## a shorted capacitor of wurtzite Al0.75Y0.25N (0001) between Hf(0001) electrodes, 8 cation planes thick, ordered alloy with zigzag chains of the rarer cation, hcp Hf strained to fit the film, single domain, at the interface that the polarization points toward
r2SCAN+rVV10 results
remark: not checked against measurements; the electrode is strained by up to 5.0%; an interface reacted
areal density of contacts from the film's Y to the electrode's Hf: 8.1 per nm²
shortest length of contacts from the film's Y to the electrode's Hf: 3.30 Å
mean length of contacts from the film's Y to the electrode's Hf: 3.30 Å